Relaxed structures from a DFT study of In on B's site at the As core of the 30° Shockley partial in BAs (F-43m)

They can include metastable forms and reference structures, such as a clean host or a free molecule. Learned potentials proposed many of the starting structures, and made any amorphous part.

The defect in the dipole's cell (As288B287In), relaxed in r2SCAN:
576
Lattice="18.0959 -16.6167 0.8433 17.1672 16.6167 -0.6945 0 0 13.5337" pbc="T T T"
As 10.553 7.964 -0.272
B 12.531 8.644 -0.172
B 24.257 8.627 -0.203
B 14.57 3.102 -0.07
As 14.527 5.18 -0.121
As 20.397 5.175 -0.093
B 16.483 5.864 -0.094
B 22.336 5.871 -0.135
As 16.463 7.937 -0.105
As 22.315 7.93 -0.141
B 18.418 8.62 -0.097
As 12.546 10.726 -0.148
As 18.419 10.691 -0.07
B 14.523 11.401 -0.083
B 20.37 11.373 -0.085
As 18.51 2.412 -0.025
B 20.444 3.108 -0.048
As 20.387 13.444 -0.024
As 14.569 13.475 -0.013
B 16.543 14.167 0.015
B 12.835 0.316 0.108
B 18.599 0.341 0.062
B 22.657 -2.403 0.22
B 10.967 -2.548 0.303
As 11.001 -0.507 0.338
As 24.709 -5.842 0.374
B 9.051 -5.322 0.42
As 9.053 -3.308 0.438
As 26.688 -3.012 0.419
As 7.085 -5.951 0.511
B 26.683 -5.123 0.467
B 5.154 -2.486 0.631
B 28.708 -2.371 0.775
As 5.133 -0.374 0.807
B 3.278 0.357 0.869
As 34.766 -0.356 0.981
B 32.852 0.352 1.023
As 3.529 2.439 1.017
B 5.54 3.119 1.086
As 28.854 -0.294 1.158
As 5.587 5.201 1.158
B 29.115 3.183 1.298
As 29.14 5.23 1.326
B 7.564 5.896 1.325
B 25.252 5.907 1.448
B 9.564 8.673 1.385
As 9.644 2.354 1.467
As 27.182 2.522 1.489
B 11.602 3.088 1.549
As 11.56 5.172 1.483
As 23.322 5.191 1.543
As 13.515 7.946 1.536
As 25.24 7.952 1.458
As 21.436 2.421 1.643
B 23.361 3.126 1.583
As 17.471 5.174 1.607
B 13.527 5.866 1.55
B 19.418 5.863 1.599
As 19.395 7.929 1.59
B 15.481 8.629 1.582
B 21.341 8.615 1.563
As 15.491 10.705 1.611
As 21.337 10.675 1.586
B 17.453 11.39 1.632
B 21.537 0.351 1.725
As 15.578 2.41 1.652
B 17.521 3.104 1.653
As 17.489 13.464 1.698
B 19.443 14.159 1.694
B 17.747 -13.475 1.849
As 8.06 -0.591 1.831
As 13.795 -0.364 1.814
As 19.607 -0.349 1.756
As 25.4 -0.292 1.751
B 15.71 0.339 1.778
As 15.79 -14.176 1.858
As 17.797 -11.404 1.908
B 19.759 -10.711 1.924
As 19.78 -8.636 1.948
B 15.869 -7.95 1.946
As 15.856 -5.883 1.933
B 17.801 -5.187 1.92
As 17.759 -3.116 1.869
B 13.851 -2.444 1.889
B 19.702 -2.42 1.866
B 9.89 0.286 1.853
B 13.916 -10.705 1.96
As 13.924 -8.645 1.978
B 21.743 -7.945 1.989
As 21.739 -5.867 1.97
B 11.961 -5.249 2.009
B 23.7 -5.165 2.031
As 11.937 -3.199 1.977
As 23.668 -3.087 1.961
B 25.621 -2.353 2.019
As 25.686 -8.634 2.14
B 10.026 -7.994 2.087
As 10.021 -5.95 2.1
B 8.064 -2.601 2.127
As 27.677 -5.845 2.204
B 6.112 -5.265 2.227
B 27.169 0.57 2.175
As 6.118 -3.214 2.271
B 29.664 -5.188 2.375
B 6.303 0.312 2.447
As 29.705 -3.109 2.452
B 31.708 -2.439 2.531
As 2.344 -0.362 2.534
B 0.438 0.35 2.571
As 31.901 -0.355 2.702
B 30.026 0.349 2.779
As 6.543 2.386 2.769
As 30.08 2.451 2.931
As 8.572 5.147 3.041
B 28.17 5.915 3.041
B 8.571 3.03 3.064
B 26.209 3.285 3.142
As 26.208 5.287 3.137
B 10.551 5.858 3.139
As 10.551 7.958 3.11
B 22.344 5.871 3.248
As 22.321 7.932 3.241
B 12.527 8.64 3.212
B 24.266 8.62 3.179
As 12.542 10.726 3.238
As 12.62 2.398 3.289
As 24.327 2.458 3.279
B 14.574 3.101 3.318
B 20.454 3.108 3.333
As 14.524 5.175 3.262
As 20.405 5.176 3.29
B 16.482 5.864 3.288
As 16.464 7.936 3.278
B 18.42 8.623 3.286
As 18.425 10.695 3.311
B 14.518 11.4 3.305
B 20.38 11.382 3.296
B 18.631 0.343 3.445
B 24.364 0.37 3.389
As 18.52 2.413 3.357
As 14.56 13.475 3.379
As 20.409 13.455 3.353
B 16.533 14.167 3.407
As 18.693 -14.176 3.533
As 16.706 -0.353 3.466
As 22.482 -0.334 3.455
B 12.747 0.327 3.472
B 14.848 -13.469 3.577
B 20.668 -13.473 3.558
As 14.882 -11.403 3.63
As 20.727 -11.4 3.62
B 16.831 -10.71 3.611
As 16.845 -8.64 3.632
B 18.798 -7.947 3.635
As 18.788 -5.876 3.62
B 14.878 -5.2 3.627
B 20.741 -5.182 3.641
As 14.841 -3.13 3.579
As 20.699 -3.111 3.583
B 10.93 -2.479 3.649
B 16.775 -2.426 3.551
B 22.644 -2.402 3.606
As 10.807 -0.405 3.567
B 22.703 -10.716 3.679
As 22.73 -8.632 3.698
B 12.953 -7.97 3.687
As 12.945 -5.916 3.68
As 11.009 -8.661 3.753
B 24.701 -7.932 3.794
As 24.709 -5.841 3.759
B 9.032 -5.257 3.807
B 26.688 -5.129 3.848
As 9.019 -3.197 3.817
As 26.702 -3.026 3.797
As 7.089 -5.942 3.894
B 5.196 -2.481 4.007
B 27.229 0.565 3.999
B 28.735 -2.389 4.137
As 5.316 -0.391 4.13
B 3.393 0.343 4.202
As 34.734 -0.356 4.397
As 28.985 -0.318 4.419
B 32.817 0.351 4.443
As 3.551 2.431 4.388
B 5.552 3.11 4.455
As 5.594 5.193 4.532
B 29.134 3.19 4.65
As 27.214 2.512 4.72
As 29.147 5.232 4.701
B 7.579 5.862 4.687
B 9.564 8.67 4.766
As 9.619 2.357 4.861
B 11.595 3.085 4.93
As 11.557 5.169 4.866
As 23.321 5.194 4.936
B 13.527 5.864 4.933
B 25.252 5.912 4.86
As 13.516 7.944 4.918
As 25.241 7.957 4.861
B 21.342 8.617 4.945
As 25.526 -0.277 5.011
As 15.585 2.412 5.03
As 21.434 2.422 5.036
B 17.527 3.105 5.034
B 23.357 3.13 4.975
As 17.473 5.175 4.988
B 19.419 5.864 4.98
As 19.396 7.931 4.972
B 15.483 8.628 4.965
As 15.495 10.703 4.992
As 21.338 10.678 4.969
B 17.459 11.391 5.013
B 15.704 0.34 5.129
B 21.524 0.351 5.134
As 17.5 13.465 5.076
B 19.46 14.161 5.069
B 17.74 -13.473 5.241
As 13.781 -0.364 5.152
As 19.607 -0.348 5.158
B 9.793 0.297 5.219
As 15.781 -14.175 5.252
As 17.793 -11.402 5.295
B 13.922 -10.708 5.34
B 19.754 -10.707 5.311
As 19.778 -8.633 5.332
B 15.872 -7.951 5.33
As 15.861 -5.885 5.317
B 17.804 -5.188 5.304
As 11.929 -3.161 5.324
As 17.762 -3.119 5.254
As 23.68 -3.072 5.339
B 13.852 -2.439 5.259
B 19.702 -2.42 5.253
As 13.93 -8.653 5.361
B 21.742 -7.94 5.372
As 21.741 -5.861 5.353
B 11.957 -5.229 5.37
B 23.704 -5.152 5.411
B 25.646 -2.339 5.383
As 25.692 -8.65 5.512
B 10.027 -7.991 5.459
As 10.024 -5.946 5.461
As 27.673 -5.845 5.589
B 6.113 -5.264 5.612
B 8.043 -2.57 5.563
As 6.114 -3.213 5.665
B 29.657 -5.184 5.764
As 29.692 -3.099 5.847
B 31.688 -2.432 5.923
As 8.034 -0.561 5.906
As 2.407 -0.361 5.882
B 6.229 0.335 5.867
B 0.49 0.35 5.928
As 31.799 -0.342 6.118
B 29.852 0.383 6.203
As 6.526 2.402 6.161
As 30.03 2.463 6.322
As 8.57 5.157 6.424
B 28.176 5.904 6.423
B 8.567 3.044 6.454
B 26.27 3.115 6.513
As 26.243 5.196 6.512
B 10.552 5.863 6.519
As 10.553 7.96 6.49
As 14.531 5.181 6.644
B 22.339 5.875 6.631
As 22.32 7.936 6.625
B 12.529 8.641 6.593
B 24.26 8.635 6.562
As 12.546 10.724 6.617
B 24.515 0.383 6.739
As 12.636 2.407 6.663
As 18.515 2.414 6.74
As 24.35 2.441 6.655
B 14.585 3.109 6.697
B 20.448 3.111 6.718
As 20.401 5.178 6.673
B 16.487 5.868 6.67
As 16.466 7.939 6.661
B 18.422 8.625 6.669
As 18.426 10.696 6.695
B 14.523 11.4 6.683
B 20.378 11.382 6.679
As 20.402 13.454 6.738
As 10.916 -0.386 6.845
As 16.693 -0.354 6.835
As 22.563 -0.334 6.818
B 12.816 0.335 6.819
B 18.613 0.342 6.822
As 14.57 13.475 6.754
B 16.544 14.167 6.782
As 18.708 -14.176 6.909
B 20.68 -13.476 6.932
B 16.771 -2.427 6.929
B 14.824 -13.474 6.967
As 14.873 -11.405 7.018
As 20.732 -11.401 6.997
B 16.826 -10.711 6.997
As 16.844 -8.64 7.018
B 18.798 -7.946 7.02
As 12.941 -5.919 7.046
As 18.79 -5.874 7.005
B 14.875 -5.201 7.005
B 20.744 -5.179 7.025
As 14.838 -3.131 6.955
As 20.706 -3.106 6.966
B 10.95 -2.483 7.013
B 22.658 -2.402 6.988
B 22.706 -10.718 7.055
As 11.002 -8.659 7.134
As 22.731 -8.632 7.076
B 12.951 -7.974 7.06
As 24.707 -5.837 7.135
B 24.7 -7.928 7.163
B 9.056 -5.306 7.178
B 26.682 -5.12 7.231
As 9.059 -3.285 7.177
As 26.687 -3.01 7.185
As 7.093 -5.939 7.275
B 5.178 -2.473 7.391
B 28.707 -2.37 7.541
As 5.233 -0.369 7.532
B 3.345 0.354 7.611
As 34.767 -0.355 7.748
B 32.853 0.352 7.791
As 3.542 2.44 7.777
B 5.544 3.123 7.845
As 28.852 -0.293 7.926
As 5.59 5.207 7.914
B 7.565 5.912 8.046
B 29.114 3.183 8.066
As 29.14 5.23 8.095
B 9.565 8.679 8.143
As 9.654 2.388 8.227
As 11.569 5.185 8.245
B 25.253 5.909 8.214
As 25.241 7.955 8.223
As 27.181 2.522 8.257
B 11.615 3.106 8.304
As 23.323 5.192 8.31
B 13.534 5.874 8.315
As 13.519 7.952 8.301
B 15.485 8.633 8.348
B 21.345 8.62 8.329
As 15.586 2.415 8.414
As 21.436 2.422 8.411
B 17.527 3.108 8.419
B 23.361 3.127 8.35
As 17.475 5.177 8.372
B 19.421 5.866 8.365
As 19.398 7.933 8.356
As 15.495 10.708 8.376
As 21.343 10.683 8.351
B 17.457 11.394 8.397
As 8.116 -0.557 8.513
As 13.816 -0.362 8.524
As 19.607 -0.348 8.523
As 25.399 -0.291 8.519
B 9.937 0.315 8.47
B 15.723 0.342 8.507
B 21.537 0.351 8.493
As 17.496 13.467 8.461
B 19.454 14.161 8.455
As 15.79 -14.175 8.626
B 17.747 -13.474 8.616
As 17.76 -3.116 8.636
B 13.857 -2.443 8.641
B 19.702 -2.419 8.633
As 17.797 -11.403 8.676
B 13.916 -10.704 8.728
B 19.759 -10.711 8.691
As 13.924 -8.645 8.745
As 19.78 -8.636 8.715
B 15.869 -7.949 8.713
As 15.857 -5.882 8.699
As 21.739 -5.867 8.737
B 11.965 -5.253 8.739
B 17.802 -5.186 8.687
As 11.943 -3.204 8.685
As 23.668 -3.086 8.729
B 21.743 -7.945 8.755
B 23.699 -5.164 8.797
B 25.62 -2.353 8.786
As 25.685 -8.624 8.881
B 10.024 -7.986 8.851
As 10.021 -5.937 8.86
B 8.076 -2.563 8.86
B 27.168 0.571 8.943
As 27.678 -5.841 8.967
B 6.121 -5.254 8.991
As 6.134 -3.2 9.032
B 29.665 -5.186 9.14
As 29.706 -3.108 9.217
B 6.37 0.329 9.204
B 31.709 -2.438 9.296
As 2.377 -0.36 9.28
B 0.46 0.35 9.325
As 31.901 -0.354 9.467
B 30.026 0.35 9.546
As 6.551 2.413 9.527
As 30.08 2.452 9.698
B 8.547 3.162 9.758
As 8.557 5.229 9.759
B 28.169 5.919 9.807
B 26.208 3.286 9.908
As 26.208 5.288 9.903
B 10.559 5.887 9.895
As 10.557 7.976 9.872
B 24.268 8.622 9.944
As 11.003 -0.496 10.027
As 12.626 2.412 10.044
As 24.327 2.458 10.046
As 14.531 5.185 10.028
B 22.344 5.872 10.014
As 16.467 7.941 10.044
As 22.321 7.933 10.008
B 12.534 8.652 9.978
As 12.546 10.734 10.004
As 18.517 2.413 10.125
B 14.579 3.109 10.082
B 20.452 3.108 10.101
As 20.404 5.176 10.057
B 16.486 5.868 10.054
B 18.422 8.625 10.052
As 18.426 10.697 10.077
B 14.522 11.405 10.071
B 20.38 11.381 10.061
As 14.564 13.479 10.144
As 20.411 13.455 10.117
As 16.691 -0.353 10.226
As 22.479 -0.334 10.224
B 12.836 0.334 10.183
B 18.621 0.343 10.209
B 24.363 0.37 10.157
B 16.538 14.169 10.171
As 18.699 -14.176 10.296
B 14.848 -13.467 10.345
B 20.674 -13.475 10.319
As 14.837 -3.128 10.341
B 16.77 -2.425 10.315
As 14.882 -11.4 10.399
As 20.731 -11.401 10.383
B 16.831 -10.708 10.378
B 22.707 -10.716 10.442
As 16.845 -8.639 10.4
B 12.949 -7.961 10.45
B 18.798 -7.946 10.403
As 12.939 -5.903 10.436
As 18.787 -5.875 10.389
B 14.875 -5.196 10.391
B 20.74 -5.182 10.409
As 20.697 -3.111 10.352
B 10.967 -2.525 10.361
B 22.643 -2.403 10.374
As 11.007 -8.655 10.517
As 22.731 -8.632 10.463
As 24.711 -5.843 10.523
B 24.703 -7.936 10.552
B 9.03 -5.234 10.57
B 26.689 -5.129 10.613
As 9.019 -3.158 10.576
As 26.702 -3.026 10.563
As 7.089 -5.938 10.659
B 5.202 -2.487 10.771
B 27.229 0.566 10.767
B 28.736 -2.388 10.903
As 5.327 -0.396 10.89
B 3.402 0.342 10.958
As 34.744 -0.355 11.154
As 28.985 -0.317 11.186
B 32.824 0.351 11.203
As 3.554 2.43 11.151
B 5.551 3.112 11.223
As 5.595 5.196 11.298
B 29.134 3.192 11.416
B 7.575 5.879 11.449
As 27.213 2.514 11.487
As 9.57 2.733 11.525
As 29.146 5.235 11.467
B 9.565 8.674 11.534
As 11.59 5.223 11.632
B 25.251 5.913 11.627
As 25.24 7.958 11.627
B 23.355 3.129 11.741
B 11.617 3.16 11.676
As 23.32 5.194 11.702
B 13.548 5.898 11.7
B 19.415 5.859 11.748
As 19.39 7.923 11.739
As 13.528 7.965 11.685
B 15.491 8.64 11.732
B 21.334 8.605 11.712
As 21.323 10.659 11.737
As 25.525 -0.277 11.779
As 15.577 2.41 11.799
As 21.432 2.422 11.803
B 17.52 3.102 11.802
As 17.469 5.172 11.756
As 15.5 10.71 11.759
B 17.461 11.394 11.78
As 17.501 13.466 11.842
B 19.459 14.16 11.836
As 13.77 -0.369 11.928
As 19.595 -0.349 11.927
In 9.729 0.342 11.906
B 15.692 0.338 11.902
B 21.517 0.35 11.902
As 15.783 -14.175 12.016
B 17.743 -13.474 12.005
As 17.756 -3.116 12.022
B 13.852 -2.441 12.027
B 19.698 -2.42 12.02
As 17.795 -11.402 12.061
B 13.92 -10.7 12.107
B 19.758 -10.709 12.076
As 13.925 -8.642 12.128
As 19.78 -8.634 12.099
B 15.869 -7.947 12.097
B 21.744 -7.942 12.139
As 15.855 -5.881 12.084
As 21.742 -5.862 12.12
B 11.954 -5.222 12.135
B 17.8 -5.186 12.072
As 11.93 -3.157 12.092
As 23.681 -3.075 12.107
B 25.646 -2.341 12.15
B 10.025 -7.985 12.224
As 10.02 -5.936 12.226
B 23.706 -5.158 12.179
As 25.69 -8.641 12.28
As 27.675 -5.843 12.357
B 6.092 -5.297 12.38
As 6.081 -3.263 12.435
B 7.997 -2.626 12.371
B 29.659 -5.181 12.531
As 29.693 -3.098 12.613
As 2.4 -0.361 12.645
B 31.69 -2.432 12.688
B 0.486 0.35 12.689
B 6.096 0.328 12.692
As 7.772 -0.685 12.906
As 31.803 -0.341 12.881
As 6.505 2.394 12.934
B 29.855 0.383 12.968
As 30.031 2.464 13.087
B 8.534 3.107 13.228
As 8.548 5.194 13.222
B 28.175 5.906 13.188
B 26.27 3.116 13.28
As 26.243 5.197 13.279
B 10.551 5.868 13.293
As 12.614 2.397 13.435
As 24.349 2.441 13.421
B 24.514 0.382 13.505
As 16.673 -0.355 13.617
As 22.562 -0.335 13.584
As 18.708 -14.177 13.675
B 14.825 -13.473 13.732
B 20.681 -13.478 13.698
As 14.83 -3.127 13.73
As 20.705 -3.106 13.732
B 16.764 -2.426 13.701
As 14.873 -11.404 13.783
As 20.734 -11.403 13.764
B 16.827 -10.711 13.762
B 22.71 -10.72 13.825
As 16.844 -8.64 13.783
As 22.732 -8.634 13.846
B 12.946 -7.963 13.832
B 18.798 -7.946 13.786
As 12.933 -5.902 13.824
As 18.789 -5.874 13.771
B 14.87 -5.197 13.776
B 20.744 -5.18 13.791
As 11.001 -8.657 13.9
B 24.703 -7.937 13.94
